Calculated properties

Crystal	Symmetry	System	Theory	Result
titanium niobium vanadium oxide (Ti2NbVO8)	Immm	-2.4% biaxial strain in the (010) plane, other dimensions held	PBE+rVV10L	magnetic moment per atom 0.17 Bohr magnetons per atom
Ga8Te3Se3S2	Pm	-	PBE+D3	electron effective mass m* 0.15 m0
Ga2In2P3Sb	Amm2	-	PET-OMat-S (machine-learned potential)	Debye temperature (elastic) 283.7 K
cadmium indium aluminum oxide (Cd2InAl3O8)	Cm	-	DFT (PBEsol)	lattice parameter a 18.00 Å; b 3.201 Å; length of lattice vector c 5.587 Å; crystallographic density Dx 5.695 g/cm3; nearest-neighbor distance averaged over all atoms 1.948 Å; lattice parameter β (conventional cell) 96.48 degrees
lead diiodide (PbI2)	-	2D form	DFT (LDA)	electron effective mass m* 0.24 m0
B2AlAs3	Imm2	-	SevenNet-l3i5 (machine-learned potential)	Debye temperature (elastic) 399.7 K
WMoP2I2	Pmc21	at 2 GPa	rev-vdW-DF2	cell volume per atom 21.2 Å³/atom
InB4As5	R3m	-	DFT (PBE)	DOS within ~0.2 eV of EF 0.202 states/eV per atom